Computed values

crystal, symmetry, system, theory, remark, result
ordered Al₀.₅In₀.₅, P4/mmm, -, DFT (LDA), -, density of states within about 0.2 eV of the Fermi level 0.430 states/eV per atom; mean Fermi velocity 14.50 10⁵ m/s
InGaSb2, Cm, "(010) surface, 8.7 Å film", DFT-PBE, doubtful, density of states within about 0.2 eV of the Fermi level 0.330 states/eV per atom
CoAuIn2Al2, R-3m, "(11-20) surface, 6.3 Å film", DFT-PBEsol, -, density of states within about 0.2 eV of the Fermi level 0.654 states/eV per atom
AlB2-type hafnium diboride(112̄0) surface, P6/mmm, 6.3 Å slab, DFT (LDA), -, density of states within about 0.2 eV of the Fermi level 0.367 states/eV per atom
rhodium monogermanide (RhGe), -, "(100)-oriented film, thickness ≈ 9 Å, Si substituted for the outermost Ge", DFT-PBEsol, -, density of states within about 0.2 eV of the Fermi level 0.614 states/eV per atom
PtNiGe(100) surface, Pmmn, 5.6 Å slab, DFT-r2SCAN, -, density of states within about 0.2 eV of the Fermi level 0.556 states/eV per atom
AgCu₂Sn(001) surface, Cmcm, 6.6 Å slab, DFT-r2SCAN, doubtful, density of states within about 0.2 eV of the Fermi level 0.392 states/eV per atom
Ti₂ZrCN₂(110) surface, I4mm, 8.7 Å slab, DFT-PBEsol, -, density of states within about 0.2 eV of the Fermi level 0.268 states/eV per atom
GeSiCSn(112̄0) surface, P3m1, 5.6 Å slab, DFT-PBE, -, density of states within about 0.2 eV of the Fermi level 0.432 states/eV per atom
C40 tantalum disilicide, -, -, DFT-PBE, -, density of states within about 0.2 eV of the Fermi level 0.361 states/eV per atom
copper (Cu), -, "(0001)-oriented film, slab thickness of about 13 Å", DFT-PBE, -, density of states within about 0.2 eV of the Fermi level 0.353 states/eV per atom
TiMo₃CN(100) surface, Imm2, 6.4 Å slab, DFT-PBE, -, density of states within about 0.2 eV of the Fermi level 0.915 states/eV per atom
rhodium monoboride (RhB), P6₃/mmc, "(101̄0) slab, 5.8 Å slab", DFT-PBEsol, doubtful, density of states within about 0.2 eV of the Fermi level 0.220 states/eV per atom
TaGa3, -, "(100) film, about 10 Å thick, with Al for the outermost Ga", revPBE, -, density of states within about 0.2 eV of the Fermi level 0.405 states/eV per atom
NaCl-type gadolinium monosulfide(110) surface, -, 9.8 Å slab, DFT-r2SCAN, not the ground state; doubtful, density of states within about 0.2 eV of the Fermi level 0.520 states/eV per atom; spin polarisation near the Fermi level 16.87 %
TaMoCN(112̄0) surface, P6̄m2, 4.4 Å slab, DFT-PBEsol, -, density of states within about 0.2 eV of the Fermi level 0.652 states/eV per atom
potassium tetrafluoropalladate(II) (K₂PdF₄), I4/mmm, "(001) slab, 19.2 Å slab", DFT-PBEsol, doubtful, density of states within about 0.2 eV of the Fermi level 0.234 states/eV per atom
TaTiS₂Se₂, C2/m, "free-standing 2D crystal, layer count 2", DFT (LDA), -, density of states within about 0.2 eV of the Fermi level 0.458 states/eV per atom
MnP-type ZrTe, Pnma, -, WC, -, density of states within about 0.2 eV of the Fermi level 0.431 states/eV per atom
PdNi(001) surface, Pmmn, 10.8 Å slab, DFT-PBE, -, density of states within about 0.2 eV of the Fermi level 1.664 states/eV per atom; spin polarisation near the Fermi level -79.73 %; largest spin moment on one atom 0.862 μB
BaTaS₃(101̄0) surface, P6₃/mmc, 12.0 Å slab, DFT-PBEsol, doubtful, density of states within about 0.2 eV of the Fermi level 0.264 states/eV per atom
HfTiNbN₃(110) surface, I4mm, 8.7 Å slab, DFT-PBE, -, density of states within about 0.2 eV of the Fermi level 0.407 states/eV per atom
WCoAl(0001) surface, P3₁12, 6.4 Å slab, DFT-r2SCAN, -, density of states within about 0.2 eV of the Fermi level 0.514 states/eV per atom
TiGeSi, -, "(010)-oriented film, with a thickness of about 9 Å, orientation given in the ordered crystal's own axes", WC, -, density of states within about 0.2 eV of the Fermi level 0.857 states/eV per atom